At the DFT (r2SCAN) level, La2Au4Ga3Bi (P-4m2) shows a DOS at the Fermi level of 0.47 per eV per atom.